Computed values

rev-vdW-DF2//r2SCAN+rVV10 run on a-Si3N4 with an areal density of 4.3 per nm² for NH2 and 4.3 per nm² for NH, reaction N-H* + HfCp(OMe)3 → N-Hf(C5H5)(OMe)2* + MeOH (HfCp(OMe)3 = (cyclopentadienyl)trimethoxohafnium) at a full inhibitor layer of acetic acid (bound by AcOH + NH2* → C2H3O2* + NH3; 4.3 per nm²), 1.16 nm² cell (remark: not checked against measurements; its edge-sharing tetrahedra may be unusually reactive; one patch of a glass that a learned potential made; the slab has a lower form) finished: transition-state energy (relative to the separated reactants) = 0.86 eV, activation barrier (from the adsorbed state) = 1.46 eV, shift of the transition-state energy by the inhibitor (inhibited less uninhibited surface, each at its best site) = 1.23 eV, reaction energy (from the separated reactants to the adsorbed products) = 0.81 eV, reaction energy (from the separated reactants to the separated products) = 0.85 eV
r2SCAN+rVV10 run on clean Ru(0001), reaction [C6H15O3Si]* + RuCp2 → C5H5* + [C6H15O3Si]Ru(C5H5)* (RuCp2 = bis(cyclopentadienyl)ruthenium) at a full inhibitor layer of trimethoxy(propyl)silane (bound by Si(nPr)(OMe)3 → SiC6H15O3* + ½ H2; 1.9 per nm²), 1.57 nm² cell (remark: not checked against measurements; a structure isn't fully relaxed; from a constrained structure, not a true saddle) finished: transition-state energy (relative to the separated reactants) = 3.91 eV, activation barrier (from the adsorbed state) = 4.64 eV
rev-vdW-DF2//r2SCAN+rVV10 run on clean Cu(111), reaction RuO4 → RuO3* + O* at a full inhibitor layer of hexafluoroacetylacetone (enol) (bound by Hhfac → C5HO2F6* + ½ H2; 2.7 per nm²), 1.48 nm² cell (remark: not checked against measurements; an unconfirmed saddle; the inhibitors move aside, over an unknown barrier) finished: transition-state energy (relative to the separated reactants) = -1.43 eV, activation barrier (from the adsorbed state) = 1.03 eV, shift of the transition-state energy by the inhibitor (inhibited less uninhibited surface, each at its best site) = 0.37 eV
HSE06-D3(BJ)//r2SCAN+rVV10 run on methylated a-SiO2 (SiOCH model) with 2.8 Si-CH3 and 1.4 OH per nm², reaction O-[C5H15N2Si]* + Ru(EtCp)2 → O-Ru(EtCp)* + [C5H15N2Si]EtCp (Ru(EtCp)2 = bis(ethylcyclopentadienyl)ruthenium) at a full inhibitor layer of tris(dimethylamino)(methyl)silane (bound by SiMe(NMe2)3 + H* → SiC5H15N2* + C2H7N; 0.7 per nm²), 1.45 nm² cell (remark: not checked against measurements; from a constrained structure, not a true saddle; one patch of a glass that a learned potential made; the slab may have a lower form) finished: transition-state energy (relative to the separated reactants) = 3.72 eV, activation barrier (from the adsorbed state) = 4.51 eV
rev-vdW-DF2//r2SCAN+rVV10 run on a-Al2O3 (7.2 OH/nm²), reaction MoCl5 → MoCl4* + Cl* at a full inhibitor layer of butylphosphonic acid (bound by BuPO3H2 + OH* → PC4H10O3* + H2O; 5.4 per nm²), 1.11 nm² cell (remark: not checked against measurements; from a constrained structure, not a true saddle; one patch of a glass that a learned potential made; the reference layer relaxed to a lower form; the slab has a lower form) finished: transition-state energy (relative to the separated reactants) = 9.24 eV, activation barrier (from the adsorbed state) = 9.70 eV, shift of the transition-state energy by the inhibitor (inhibited less uninhibited surface, each at its best site) = 10.65 eV
r2SCAN on r2SCAN+rVV10 geometries run on amorphous GeO2, reaction Ge-O + H2 → Ge-H + H-O of one molecule with one Ge-O bond, at one 1.77 Å bond picked for a low transition state and for a low product, with the attacked Ge bonded to 4 O, and the leaving O to 2 Ge at an angle of 114° to the bond (remark: barely checked against measurements; a learned potential made the glass; probably about 0.2 eV too low, to judge by coupled cluster on molecules; reducing the cations instead may be far more favourable) finished: transition-state energy (relative to the free gas and the empty glass) = 1.44 eV, activation barrier (from the molecule's lowest state beside the bond) = 1.16 eV
optB88-vdW//r2SCAN+rVV10 run on clean TiN(100), reaction RuO4 → RuO3* + O* at a full inhibitor layer of benzotriazole (bound by benzotriazole → C6H4N3* + ½ H2; 5.0 per nm²), 1.78 nm² cell (remark: not checked against measurements; the top may be a constrained point on the way into the layer) finished: transition-state energy (relative to the separated reactants) = 2.38 eV, shift of the transition-state energy by the inhibitor (inhibited less uninhibited surface, each at its best site) = 8.45 eV
HSE06-D3(BJ)//r2SCAN+rVV10 run on a-HfO2 (6.7 OH/nm²), reaction O-H* + HfCp2Cl2 → O-Hf(C5H5)2Cl* + HCl (HfCp2Cl2 = dichlorobis(cyclopentadienyl)hafnium) at a full inhibitor layer of butanethiol (bound by BuSH + OH* → C4H9S* + H2O; 3.3 per nm²), 1.19 nm² cell (remark: not checked against measurements; from a constrained structure, not a true saddle; one patch of a glass that a learned potential made; the products lie above the transition state; the top may be a constrained point on the way into the layer) finished: transition-state energy (relative to the separated reactants) = 0.62 eV, shift of the transition-state energy by the inhibitor (inhibited less uninhibited surface, each at its best site) = 1.43 eV
rev-vdW-DF2//r2SCAN+rVV10 run on clean W(110), reaction Mo(C6H6)2 → Mo(C6H6)* + C6H6* at a full inhibitor layer of butanethiol (bound by BuSH → C4H9* + S* + ½ H2; 2.7 per nm²), 1.48 nm² cell (remark: not checked against measurements; a structure isn't fully relaxed; from a constrained structure, not a true saddle; the inhibitors move aside, over an unknown barrier) finished: transition-state energy (relative to the separated reactants) = 1.43 eV, shift of the transition-state energy by the inhibitor (inhibited less uninhibited surface, each at its best site) = 4.55 eV